First-principles data

When a neutral ruthenium vacancy in rhombohedral BiRuO$_3$ (R3c, #161) (supercell size: 30 atoms) is calculated with DFT-PBE (remark: doubtful), the density of states N(E) averaged over approximately E$_F$ ± 0.4 eV is 0.643 states/eV per atom.
When trigonal Nb$_3$C$_2$I (P-3m1, #164) is calculated with DFT-PBE, the density of states N(E) averaged over approximately E$_F$ ± 0.4 eV is 0.470 states/eV per atom.
We ran DFT (LDA) on the (100) face of monoclinic Sc$_2$InN$_3$ (C2/m, #12) (slab thickness = 9.5 Å) and found that its electron affinity (EA) is 4.3 eV.
We ran DFT-r2SCAN on the (110) face of γ-magnesium silver antimonide (slab thickness = 6.9 Å) and found that its vacuum work function is 4.3 eV.
We ran DFT (LDA) on the (11-20) surface of InGa4As5 (R3m) (4.1 Å film) (remark: doubtful: it includes the strain energy of another functional's geometry) and found that its surface energy is 0.6 J m-2.
When orthorhombic barium metatantalate (Pbam, #55) is calculated with SevenNet-l3i5+D3(BJ) (machine-learned potential), the min. optical phonon freq. at Γ (imag. as negative) is 49.08 cm-1.
We ran DFT-PBEsol on a (101) slab of cobalt distannide (about 8 Å thick, with bismuth in place of the outermost tin) and found that its density of states N(E) averaged over approximately E$_F$ ± 0.2 eV is 0.827 states/eV per atom.
We ran DFT-PBEsol on the (110) face of orthorhombic cesium strontium chloride (Cmcm, #63) (slab thickness = 4.1 Å) and found that its electron affinity (EA) is 2.2 eV.
When Ga substituting for Sn (next to 1 Ge and 3 Si) in Sn2GeSi (R3m) (1 in 14) is calculated with DFT-r2SCAN (remark: doubtful: it includes the strain energy of another functional's geometry), the substitution energy is -0.1 eV.
We ran r2SCAN+rVV10 on a phosphorus dopant on an oxygen site (site 2 of 3) in ε-molybdenum(VI) oxide (1 out of 24) (remark: doubtful: the moment doesn't fit the electron count, so bands are partly filled on this k-mesh) and found that its net spin magnetic moment per cell is 0.778 μ_B and its maximum local spin moment is 0.073 μ_B.
When the (100) surface of TaNbP2 (Imm2) (10.0 Å film) is calculated with DFT-PBE, the mean nearest-neighbour distance is 2.483 angstrom, the distance between the top and bottom atomic planes of the slab is 8.465 angstrom and the shortest interatomic distance is 2.395 angstrom.
We ran DFT-PBE on the (11-20) surface of PbCdSTe (R3m) (6.4 Å film) and found that its ionisation energy is 5.1 eV.
We ran DFT (LDA) on the (110) face of rock-salt strontia (Fm-3m, #225) (slab thickness = 7.2 Å) and found that its ionisation energy is 3.5 eV.
When a gallium dopant on a germanium site in rhombohedral Mg$_2$TiGeO$_6$ (R3, #146) (1 out of 4) is calculated with r2SCAN+rVV10 (remark: doubtful: it includes the strain energy of another functional's geometry), the substitution energy is 2.0 eV.
We ran DFT-PBEsol on a neutral tantalum vacancy (site 3 of 3) in tetragonal ZrTa$_7$C$_8$ (I4/mmm, #139) (32-atom supercell, referenced to the pure elements) and found that its formation energy E$_f$ is 5.2 eV.
We ran DFT-PBE on a neutral O vacancy (2-fold site) in Cd3SiO5 (P4/nmm) (36-atom cell) and found that its mean outward NN displacement Δr around the defect is -0.076 angstrom and its maximum change in position of a host atom is 0.442 angstrom.